Within RS-DDH, beta-Y2NCl3 is found to have a computed largest eigenvalue gap in the neighborhood of the Fermi level of 3.802 eV and a computed energy gap between occupied and unoccupied states of 3.802 eV.